Relaxed structures from a DFT study of interstitial O near the interface of SiO2 on Si(001) (model 2)

They can include metastable forms and reference structures, such as a clean host or a free molecule. Learned potentials proposed many of the starting structures, and made any amorphous part.

A periodic cell (H6O85Si167), relaxed in HSE06:
258
Lattice="12.1738 0 0 0 12.1738 0 0.0833 -0.0539 29.9199" pbc="T T T"
H 12.079 8.147 0.072
Si 9.031 6.934 0.234
Si 7.024 10.739 0.554
Si 4.089 5.238 0.681
O 7.816 7.916 0.688
Si 0.914 0.403 0.848
O 8.575 5.562 0.955
Si 10.038 3.003 1.117
O 3.857 6.784 1.084
Si 11.125 7.739 1.114
H 3.508 1.218 1.157
Si 4.896 1.744 1.241
Si 12.171 4.092 1.24
O 2.025 11.42 1.17
Si 10.896 11.634 1.291
O 2.962 9.087 1.902
Si 7.291 8.835 1.958
Si 6.134 0.038 2.226
Si 1.108 2.331 2.315
Si 8.713 4.581 2.257
Si 4.721 3.746 2.381
Si 3.518 7.64 2.429
Si 9.899 1.142 2.501
Si 12.023 6.059 2.485
Si 10.969 9.64 2.485
Si 2.493 10.55 2.469
Si 5.564 7.994 3.519
Si 7.907 0.652 3.65
Si 6.716 4.26 3.551
Si 9.006 9.179 3.634
Si 4.335 11.482 3.622
Si 2.937 2.994 3.685
Si 1.769 6.665 3.713
Si 10.247 5.449 3.841
Si 0.613 10.208 3.838
Si 11.623 1.807 3.888
Si 6.104 6.116 4.904
Si 3.654 1.15 4.975
Si 7.282 2.465 5.002
Si 4.912 9.702 5.024
Si 8.464 10.984 5.026
Si 2.365 4.825 5.053
Si 9.608 7.342 5.055
Si 0.021 12.095 5.129
Si 10.944 3.646 5.17
Si 1.194 8.415 5.175
Si 4.263 5.465 6.309
Si 1.867 0.552 6.411
Si 5.459 1.815 6.353
Si 9.085 3.022 6.433
Si 7.827 6.692 6.412
Si 11.471 7.875 6.435
Si 3.074 9.079 6.403
Si 6.676 10.346 6.407
Si 10.309 11.528 6.402
Si 0.592 4.259 6.489
Si 6.064 -0.005 7.735
Si 4.85 3.643 7.715
Si 3.648 7.256 7.74
Si 9.716 1.18 7.76
Si 1.224 2.384 7.766
Si 8.469 4.86 7.768
Si 12.112 6.077 7.815
Si 7.248 8.519 7.771
Si 10.905 9.717 7.776
Si 2.446 10.906 7.762
Si 7.896 0.561 9.096
Si 11.562 1.764 9.115
Si 3.036 3.021 9.113
Si 6.654 4.232 9.12
Si 1.8 6.704 9.114
Si 5.429 7.903 9.124
Si 9.08 9.109 9.121
Si 0.586 10.322 9.102
Si 4.25 11.557 9.102
Si 10.29 5.446 9.151
Si 7.259 2.361 10.443
Si 2.405 4.862 10.445
Si 3.63 1.179 10.481
Si 10.92 3.585 10.457
Si 6.056 6.083 10.463
Si 9.694 7.303 10.479
Si 1.184 8.527 10.49
Si 4.822 9.746 10.467
Si 8.504 10.935 10.486
Si 12.169 12.118 10.505
Si 5.457 1.755 11.835
Si 9.088 2.926 11.784
Si 0.572 4.244 11.785
Si 4.23 5.471 11.805
Si 7.872 6.711 11.825
Si 11.51 7.927 11.841
Si 2.996 9.181 11.845
Si 6.648 10.363 11.801
Si 1.829 0.543 11.876
Si 10.345 11.492 11.87
Si 8.452 4.786 13.039
Si 1.221 2.428 13.124
Si 4.869 3.619 13.122
Si 12.072 6.061 13.125
Si 3.611 7.329 13.116
Si 9.697 1.127 13.208
Si 7.279 8.591 13.159
Si 6.011 12.104 13.248
Si 10.943 9.701 13.316
Si 2.403 10.919 13.355
Si 10.208 5.386 14.416
Si 1.746 6.727 14.389
Si 11.579 1.81 14.454
Si 3.072 2.999 14.462
Si 6.694 4.223 14.467
Si 5.446 7.951 14.455
Si 7.851 0.501 14.579
Si 9.044 9.178 14.633
Si 4.26 11.469 14.747
Si 0.567 10.323 14.777
Si 2.538 4.946 15.633
Si 6.23 6.157 15.71
Si 9.203 7.082 15.699
Si 7.389 2.431 15.814
Si 10.954 3.624 15.792
Si 3.666 1.261 15.942
Si 12.146 0.145 16
Si 1.215 8.356 16.02
Si 4.897 9.543 16.119
Si 8.478 10.979 16.14
O 7.727 6.632 16.309
Si 0.665 4.428 16.934
O 10.246 7.249 16.931
Si 4.187 6.001 16.983
Si 10.099 0.272 17.219
Si 5.572 1.969 17.169
Si 9.332 2.589 17.163
Si 1.81 0.86 17.335
Si 3.257 8.213 17.29
Si 11.793 7.288 17.41
Si 6.79 9.933 17.55
O 0.197 5.809 17.7
O 5.341 3.318 18.046
O 6.043 0.824 18.211
H 2.183 11.877 18.186
Si 1.508 2.944 18.491
O 9.094 3.325 18.631
Si 4.295 4.387 18.661
O 11.641 7.954 18.867
O 3 8.474 18.897
O 2.931 3.575 19.002
O 10.18 10.108 19.026
Si 6.031 11.597 19.001
Si 7.397 8.401 19.389
Si 10.566 11.641 19.357
O 6.37 7.129 19.516
O 8.963 7.91 19.524
Si 10.408 8.642 19.64
O 4.543 11.398 19.614
O 0.529 2.927 19.778
O 12.114 11.783 19.854
O 4.913 4.963 20.036
Si 8.924 3.16 20.235
O 7.065 11.673 20.245
O 7.945 1.919 20.533
Si 2.979 8.319 20.512
Si 5.444 6.367 20.628
H 7.129 9.232 20.582
O 9.653 12.111 20.611
O 2.365 0.044 20.823
O 10.356 2.831 20.894
Si 8.155 0.395 21.017
O 8.284 4.449 20.983
O 4.146 7.28 20.977
O 1.505 7.912 21.033
Si 3.685 11.281 20.973
O 11.028 8.793 21.12
Si 0.789 -0.025 21.195
Si 11.934 2.773 21.178
O 3.285 9.743 21.187
O 0.234 1.362 21.803
Si 0.079 7.971 21.804
O 6.35 5.965 21.916
O 11.707 6.455 21.866
O 0.102 3.916 22.242
O 4.575 11.708 22.241
Si 7.373 4.76 22.299
O 0.655 11.017 22.311
H 7.99 0.248 22.464
O 6.604 3.4 22.743
Si 12.004 5.321 22.959
O 0.212 8.675 23.265
O 8.268 5.198 23.58
Si 0.078 10.256 23.596
O 4.994 1.567 23.749
O 1.154 5.78 23.737
Si 4.628 0.005 23.778
O 10.729 10.76 23.817
O 10.82 5.298 24.04
Si 6.128 2.643 24.092
O 3.185 11.933 24.459
Si 9.432 4.785 24.633
O 5.743 11.391 24.624
O 7.345 1.868 24.838
O 9.567 3.176 24.768
O 8.225 10.622 24.802
O 0.976 10.586 24.904
O 3.23 5.213 25.032
O 5.597 6.353 24.959
O 6.333 8.872 24.971
Si 9.739 11.096 25.048
O 5.487 3.747 25.067
O 9.662 0.536 25.248
Si 1.648 5.396 25.208
Si 6.741 10.382 25.365
Si 8.841 1.915 25.464
Si 4.741 5.092 25.5
Si 2.406 11.02 25.528
O 0.967 3.975 25.629
Si 6.036 7.594 25.892
O 3.297 9.728 25.914
O 9.183 5.462 26.086
O 1.274 6.609 26.219
O 10.324 10.188 26.247
O 2.903 2.479 26.576
O 7.354 7.229 26.748
Si 1.366 2.914 26.791
O 0.446 1.558 26.852
O 4.836 7.904 26.924
O 2.173 11.792 26.925
O 8.763 2.214 27.046
O 6.664 10.538 26.993
O 4.74 5.146 27.115
H 3.604 2.624 27.216
Si 8.26 6.013 27.294
Si 3.722 8.995 27.3
O 12.02 8.501 27.516
Si 1.088 7.425 27.604
Si 11.138 9.876 27.593
Si 0.905 0.237 27.704
O 7.296 4.797 27.783
O 2.422 8.288 27.942
O 12.027 11.201 27.875
O 5.416 2.903 28.103
O 1.124 3.698 28.167
Si 5.76 4.494 28.163
O 5.485 0.278 28.29
O 4.424 10.031 28.341
Si 5.829 10.856 28.373
O 9.284 0.151 28.532
O 9.124 6.578 28.547
Si 8.861 1.712 28.56
O 0.911 6.281 28.753
O 10.013 9.791 28.779
Si 5.845 1.658 29.06
O 1.252 0.745 29.203
O 7.437 1.796 29.31
Si 1.288 4.789 29.321
O 9.846 2.648 29.43
O 5.462 5.112 29.616
Si 9.392 11.088 29.607
O 2.852 4.717 29.79

A periodic cell (H6O85Si167), relaxed in HSE06:
258
Lattice="12.1738 0 0 0 12.1738 0 0.0833 -0.0539 29.9199" pbc="T T T"
H 12.089 8.162 0.077
Si 9.037 6.941 0.228
Si 7.027 10.744 0.552
Si 4.084 5.241 0.685
O 7.822 7.923 0.683
Si 0.915 0.407 0.846
O 8.582 5.57 0.951
Si 10.034 3.007 1.112
O 3.847 6.787 1.084
Si 11.129 7.749 1.113
H 3.507 1.222 1.161
Si 4.895 1.748 1.243
Si 12.166 4.095 1.246
O 2.025 11.426 1.169
Si 10.898 11.641 1.292
O 2.959 9.095 1.903
Si 7.293 8.841 1.952
Si 6.134 0.044 2.224
Si 1.108 2.336 2.314
Si 8.713 4.589 2.253
Si 4.721 3.752 2.383
Si 3.515 7.648 2.429
Si 9.899 1.149 2.499
Si 12.022 6.067 2.485
Si 10.969 9.648 2.485
Si 2.492 10.559 2.47
Si 6.716 4.273 3.548
Si 5.563 8.005 3.513
Si 7.906 0.663 3.646
Si 9.004 9.19 3.631
Si 4.335 11.493 3.619
Si 2.935 3.004 3.686
Si 1.766 6.676 3.714
Si 10.245 5.46 3.838
Si 0.611 10.22 3.839
Si 11.623 1.815 3.886
Si 6.104 6.131 4.898
Si 3.654 1.161 4.974
Si 7.282 2.479 4.997
Si 4.911 9.713 5.021
Si 8.463 10.997 5.021
Si 2.363 4.836 5.053
Si 9.608 7.354 5.051
Si 0.019 12.106 5.133
Si 10.945 3.656 5.165
Si 1.191 8.428 5.175
Si 5.458 1.832 6.347
Si 4.262 5.485 6.301
Si 1.867 0.565 6.412
Si 9.085 3.035 6.428
Si 7.827 6.709 6.407
Si 11.467 7.893 6.434
Si 3.072 9.097 6.399
Si 6.675 10.362 6.401
Si 10.302 11.546 6.404
Si 0.589 4.273 6.487
Si 6.065 0.013 7.728
Si 4.85 3.665 7.703
Si 3.647 7.276 7.735
Si 9.707 1.197 7.764
Si 1.218 2.397 7.764
Si 8.472 4.876 7.758
Si 12.109 6.093 7.811
Si 7.251 8.539 7.764
Si 10.899 9.736 7.776
Si 2.449 10.921 7.765
Si 7.884 0.58 9.103
Si 11.554 1.782 9.117
Si 3.034 3.05 9.098
Si 6.657 4.248 9.106
Si 10.287 5.468 9.146
Si 1.798 6.727 9.105
Si 5.432 7.924 9.113
Si 9.074 9.132 9.124
Si 0.579 10.349 9.099
Si 4.259 11.576 9.1
Si 7.239 2.384 10.445
Si 2.4 4.886 10.435
Si 6.067 6.102 10.441
Si 3.631 1.21 10.459
Si 10.912 3.608 10.452
Si 9.69 7.324 10.476
Si 1.177 8.552 10.477
Si 4.846 9.765 10.466
Si 8.503 10.958 10.496
Si 12.16 12.139 10.512
Si 5.431 1.784 11.845
Si 9.075 2.942 11.772
Si 0.562 4.28 11.779
Si 4.244 5.487 11.772
Si 7.868 6.729 11.82
Si 11.503 7.959 11.835
Si 2.998 9.218 11.807
Si 6.666 10.37 11.83
Si 1.832 0.599 11.851
Si 10.338 11.51 11.892
Si 8.424 4.794 13.023
Si 3.632 7.358 13.045
Si 1.212 2.473 13.12
Si 4.823 3.649 13.136
Si 12.053 6.096 13.119
Si 9.69 1.163 13.212
Si 7.322 8.594 13.194
Si 6.01 12.134 13.249
Si 10.953 9.716 13.339
Si 2.433 10.979 13.297
Si 1.775 6.78 14.309
Si 10.175 5.393 14.396
Si 5.43 7.982 14.416
Si 11.572 1.87 14.45
Si 3.013 3.089 14.505
Si 6.67 4.211 14.457
Si 7.851 0.516 14.582
Si 9.096 9.135 14.717
Si 0.623 10.41 14.713
Si 4.25 11.518 14.739
Si 2.41 5.046 15.689
Si 6.13 6.15 15.65
Si 7.374 2.43 15.839
Si 10.924 3.665 15.808
Si 9.128 6.989 15.77
Si 3.634 1.316 15.932
Si 1.358 8.471 15.891
Si 12.154 0.194 15.961
Si 4.917 9.583 16.09
Si 8.488 10.98 16.127
O 7.598 6.635 16.267
O 0.049 7.975 16.745
Si 0.467 4.715 17.029
Si 4.139 6.052 16.968
O 9.976 6.778 17.14
Si 10.127 0.22 17.197
Si 5.533 1.99 17.175
Si 9.338 2.551 17.176
Si 1.743 1.052 17.303
Si 3.3 8.278 17.285
Si 6.783 9.974 17.533
Si 11.538 6.771 17.579
O 5.276 3.351 18.023
H 2.096 0.002 18.289
O 5.975 0.865 18.254
Si 1.401 3.148 18.475
Si 4.261 4.446 18.637
O 9.129 3.261 18.659
O 10.601 9.852 18.819
O 3.001 8.508 18.894
O 2.855 3.708 18.963
Si 5.98 11.609 18.99
O 11.4 7.271 19.113
Si 10.662 11.424 19.247
Si 7.31 8.454 19.409
O 6.37 7.112 19.486
O 8.882 8.069 19.635
O 4.495 11.358 19.589
Si 10.446 8.472 19.653
O 0.517 2.976 19.812
O 12.135 11.77 19.851
O 4.897 4.967 20.024
Si 8.951 3.07 20.258
O 6.975 11.64 20.264
O 9.598 11.735 20.433
O 8.07 1.759 20.538
Si 2.994 8.319 20.51
Si 5.455 6.36 20.612
H 6.905 9.246 20.587
O 2.37 0.038 20.84
Si 8.212 0.21 20.965
O 10.374 2.806 20.955
O 8.252 4.345 20.971
O 4.169 7.29 20.966
O 1.526 7.872 21.017
Si 3.68 11.267 20.977
O 11.089 8.781 21.1
Si 11.952 2.77 21.219
O 3.272 9.733 21.215
Si 0.795 12.134 21.195
O 0.253 1.349 21.808
Si 0.112 7.943 21.811
O 6.369 5.938 21.889
O 11.721 6.437 21.9
O 4.587 11.704 22.231
O 0.122 3.896 22.299
Si 7.364 4.714 22.285
O 0.649 11.006 22.313
H 8.149 0.047 22.418
O 6.574 3.372 22.741
Si 12.013 5.31 22.998
O 0.243 8.66 23.266
O 8.275 5.154 23.555
Si 0.082 10.239 23.597
Si 4.627 -0.014 23.773
O 4.977 1.552 23.771
O 1.162 5.784 23.766
O 10.728 10.728 23.818
Si 6.121 2.62 24.1
O 10.821 5.289 24.067
O 3.183 11.901 24.447
Si 9.426 4.763 24.632
O 5.746 11.375 24.616
O 7.349 1.842 24.826
O 9.57 3.155 24.771
O 8.227 10.602 24.804
O 0.97 10.575 24.91
O 3.245 5.192 25.037
O 5.608 6.339 24.963
O 6.329 8.86 24.976
Si 9.741 11.075 25.049
O 5.504 3.73 25.084
O 9.666 0.516 25.246
Si 1.666 5.389 25.229
Si 6.741 10.37 25.365
Si 8.841 1.894 25.46
Si 4.755 5.077 25.506
Si 2.404 11.003 25.529
O 0.981 3.969 25.643
Si 6.035 7.583 25.899
O 3.291 9.711 25.922
O 9.159 5.447 26.078
O 1.302 6.601 26.242
O 10.325 10.174 26.253
O 2.905 2.459 26.612
Si 1.369 2.906 26.807
O 7.35 7.224 26.761
O 0.448 1.551 26.852
O 4.831 7.891 26.927
O 2.175 11.784 26.922
O 8.753 2.198 27.041
O 6.664 10.536 26.992
O 4.748 5.141 27.121
H 3.611 2.644 27.235
Si 8.259 6.007 27.299
Si 3.723 8.986 27.309
O 12.026 8.494 27.522
Si 1.095 7.422 27.621
Si 11.143 9.868 27.598
Si 0.91 0.23 27.702
O 7.301 4.793 27.802
O 12.031 11.194 27.875
O 2.426 8.286 27.966
O 5.418 2.903 28.112
O 1.113 3.693 28.178
Si 5.764 4.492 28.175
O 5.482 0.276 28.29
O 4.43 10.024 28.343
Si 5.831 10.855 28.372
O 9.291 0.148 28.531
O 9.134 6.578 28.541
Si 8.86 1.706 28.558
O 0.906 6.278 28.769
O 10.019 9.788 28.786
Si 5.844 1.653 29.063
O 1.255 0.744 29.2
O 7.437 1.785 29.313
Si 1.285 4.785 29.33
O 9.841 2.651 29.425
O 5.46 5.117 29.623
Si 9.397 11.087 29.609
O 2.851 4.713 29.79

A periodic cell (H6O85Si167, charge +1, net moment 1 μB), relaxed in HSE06:
258
Lattice="12.1738 0 0 0 12.1738 0 0.0833 -0.0539 29.9199" pbc="T T T"
H 12.088 8.143 0.08
Si 9.031 6.924 0.23
Si 7.019 10.732 0.546
Si 4.092 5.233 0.678
O 7.82 7.906 0.696
Si 0.913 0.394 0.845
O 8.579 5.552 0.957
Si 10.041 2.993 1.115
O 3.863 6.778 1.092
Si 11.124 7.73 1.111
H 3.508 1.21 1.163
Si 4.896 1.736 1.235
Si 12.173 4.082 1.234
O 2.02 11.411 1.178
Si 10.893 11.626 1.291
O 2.956 9.077 1.917
Si 7.289 8.832 1.951
Si 6.134 0.03 2.22
Si 1.109 2.322 2.313
Si 8.714 4.57 2.255
Si 4.723 3.738 2.377
Si 3.52 7.631 2.433
Si 9.898 1.13 2.503
Si 12.022 6.047 2.481
Si 10.964 9.629 2.483
Si 2.49 10.543 2.474
Si 6.715 4.25 3.549
Si 5.568 7.986 3.527
Si 9 9.171 3.639
Si 4.34 11.477 3.623
Si 7.905 0.643 3.65
Si 2.94 2.985 3.681
Si 1.764 6.651 3.716
Si 10.247 5.439 3.841
Si 0.604 10.201 3.844
Si 11.623 1.801 3.886
Si 6.106 6.105 4.903
Si 3.657 1.142 4.976
Si 7.282 2.457 5.001
Si 4.912 9.693 5.024
Si 8.461 10.976 5.029
Si 2.37 4.811 5.053
Si 9.608 7.331 5.051
Si 0.017 12.086 5.132
Si 10.948 3.637 5.172
Si 1.194 8.403 5.173
Si 4.262 5.459 6.309
Si 1.868 0.55 6.41
Si 5.46 1.81 6.353
Si 9.083 3.017 6.431
Si 7.823 6.686 6.415
Si 11.464 7.87 6.438
Si 3.07 9.075 6.405
Si 6.674 10.343 6.413
Si 10.307 11.524 6.408
Si 0.593 4.254 6.49
Si 6.061 -0.01 7.739
Si 4.852 3.637 7.713
Si 3.647 7.247 7.74
Si 9.716 1.176 7.762
Si 1.228 2.377 7.767
Si 8.473 4.855 7.766
Si 12.117 6.072 7.814
Si 7.247 8.512 7.772
Si 10.905 9.708 7.78
Si 2.442 10.897 7.763
Si 7.895 0.561 9.097
Si 11.563 1.765 9.113
Si 3.037 3.022 9.112
Si 6.65 4.231 9.119
Si 10.286 5.447 9.15
Si 1.796 6.706 9.116
Si 5.42 7.903 9.126
Si 9.073 9.108 9.126
Si 0.585 10.322 9.106
Si 4.247 11.559 9.104
Si 7.261 2.363 10.439
Si 2.407 4.86 10.442
Si 3.629 1.179 10.481
Si 10.925 3.586 10.453
Si 6.058 6.082 10.461
Si 9.696 7.299 10.481
Si 1.183 8.522 10.495
Si 4.817 9.741 10.473
Si 8.503 10.933 10.489
Si 12.168 12.117 10.504
Si 5.458 1.76 11.835
Si 9.087 2.932 11.781
Si 0.571 4.25 11.784
Si 4.223 5.476 11.804
Si 7.863 6.716 11.825
Si 11.505 7.934 11.843
Si 6.644 10.368 11.801
Si 1.828 0.548 11.874
Si 2.988 9.187 11.851
Si 10.345 11.496 11.868
Si 8.453 4.789 13.036
Si 1.223 2.433 13.121
Si 4.872 3.626 13.116
Si 12.072 6.064 13.124
Si 3.611 7.329 13.122
Si 9.699 1.131 13.204
Si 7.279 8.594 13.161
Si 6.011 12.109 13.248
Si 10.941 9.706 13.319
Si 2.4 10.926 13.359
Si 10.204 5.394 14.414
Si 1.735 6.739 14.394
Si 11.579 1.818 14.452
Si 3.07 3.008 14.461
Si 6.689 4.231 14.468
Si 5.441 7.964 14.458
Si 7.855 0.508 14.577
Si 9.042 9.191 14.634
Si 4.261 11.478 14.747
Si 0.564 10.335 14.78
Si 2.547 4.958 15.63
Si 6.229 6.165 15.711
Si 9.201 7.09 15.699
Si 7.393 2.438 15.81
Si 10.956 3.633 15.787
Si 3.667 1.268 15.94
Si 12.144 0.155 16.002
Si 1.213 8.368 16.025
Si 4.899 9.555 16.123
Si 8.477 10.988 16.145
O 7.726 6.638 16.305
Si 0.666 4.435 16.93
O 10.247 7.257 16.924
Si 4.186 6.014 16.985
Si 10.101 0.28 17.225
Si 5.575 1.977 17.17
Si 9.333 2.598 17.166
Si 1.811 0.868 17.334
Si 3.257 8.226 17.293
Si 11.791 7.296 17.413
Si 6.79 9.941 17.556
O 0.199 5.817 17.687
O 5.348 3.334 18.032
O 6.044 0.832 18.208
H 2.191 11.886 18.182
Si 1.513 2.951 18.492
O 9.093 3.34 18.625
Si 4.301 4.395 18.661
O 11.637 7.952 18.87
O 3.001 8.48 18.896
O 2.939 3.578 18.992
O 10.188 10.113 19.019
Si 6.03 11.607 19.005
Si 7.396 8.407 19.399
Si 10.569 11.645 19.365
O 6.369 7.136 19.517
O 8.962 7.92 19.524
Si 10.409 8.649 19.645
O 4.541 11.407 19.613
O 0.531 2.938 19.773
O 12.117 11.791 19.853
O 4.918 4.97 20.032
Si 8.924 3.168 20.233
O 7.066 11.68 20.244
O 7.947 1.923 20.518
Si 2.979 8.324 20.515
Si 5.446 6.373 20.632
H 7.125 9.242 20.587
O 9.652 12.112 20.613
O 2.366 0.05 20.82
O 10.359 2.834 20.881
Si 8.155 0.403 21.018
O 8.284 4.454 20.982
O 4.145 7.284 20.974
O 1.504 7.918 21.027
Si 3.686 11.287 20.975
O 11.03 8.803 21.122
Si 0.792 -0.018 21.197
Si 11.935 2.78 21.175
O 3.288 9.748 21.184
O 0.237 1.37 21.798
Si 0.081 7.977 21.806
O 6.352 5.968 21.916
O 11.707 6.463 21.866
O 0.101 3.924 22.236
O 4.577 11.712 22.241
Si 7.374 4.762 22.302
O 0.656 11.024 22.311
H 7.989 0.265 22.465
O 6.605 3.402 22.742
Si 12.004 5.327 22.959
O 0.218 8.681 23.265
O 8.27 5.198 23.581
Si 0.08 10.261 23.597
O 4.995 1.569 23.749
O 1.156 5.78 23.735
Si 4.629 0.007 23.78
O 10.73 10.761 23.816
O 10.822 5.3 24.04
Si 6.13 2.644 24.092
O 3.186 11.934 24.46
Si 9.435 4.785 24.633
O 5.744 11.392 24.623
O 7.348 1.868 24.837
O 9.57 3.176 24.77
O 8.226 10.621 24.8
O 0.975 10.591 24.907
O 3.23 5.206 25.033
O 5.597 6.352 24.957
O 6.333 8.871 24.968
Si 9.74 11.095 25.047
O 5.491 3.745 25.07
O 9.664 0.535 25.25
Si 1.648 5.391 25.206
Si 6.742 10.38 25.36
Si 8.843 1.915 25.462
Si 4.742 5.091 25.498
Si 2.408 11.02 25.528
O 0.968 3.97 25.627
Si 6.037 7.593 25.889
O 3.297 9.725 25.912
O 9.186 5.46 26.086
O 1.273 6.601 26.219
O 10.324 10.188 26.248
O 2.901 2.458 26.575
O 7.354 7.227 26.748
Si 1.368 2.907 26.786
O 0.445 1.553 26.855
O 4.837 7.902 26.923
O 2.174 11.785 26.93
O 8.763 2.211 27.046
O 6.664 10.534 26.991
O 4.739 5.145 27.115
H 3.61 2.633 27.199
Si 8.26 6.011 27.29
Si 3.721 8.99 27.296
O 12.02 8.495 27.519
Si 1.088 7.421 27.601
Si 11.14 9.871 27.59
Si 0.906 0.231 27.702
O 7.298 4.795 27.784
O 2.422 8.282 27.942
O 12.026 11.196 27.882
O 5.417 2.902 28.103
O 1.134 3.691 28.164
Si 5.762 4.493 28.159
O 5.482 0.274 28.289
O 4.421 10.026 28.34
Si 5.823 10.852 28.362
O 9.283 0.144 28.534
O 9.124 6.574 28.547
Si 8.86 1.706 28.557
O 0.909 6.278 28.756
O 10.015 9.783 28.78
Si 5.846 1.654 29.052
O 1.252 0.738 29.206
O 7.437 1.788 29.312
Si 1.29 4.786 29.313
O 9.846 2.637 29.433
O 5.464 5.107 29.616
Si 9.391 11.077 29.601
O 2.848 4.716 29.799
